First-principles data

When a dilute B_Si center in Nb3Si (space group I-4, no. 82) is calculated with r2SCAN, the solution enthalpy at the solid solubility limit is 0.82 eV and the solute-induced volume change is -7.3 Å³ per solute atom.